Computed values

non-centrosymmetric orthorhombic Pca21 HfO$_2$ co-substituted with N on 3.12% of the anion positions and H on 3.12% of the anion positions, stress-free, Hf32O60N2H2 cell, uniform polarization reversal with the polar and spacer layers swapping roles by PBEsol (remark: the same calculation in r2SCAN+rVV10 missed its lab check; another path to the same state is lower; real films switch at far lower fields) -> forward-switching intrinsic E$_c$, from the steepest gradient of the energy–polarization path 18.9 MV/cm, ideal coercive field from the steepest point of the switching energy profile, backward 13.8 MV/cm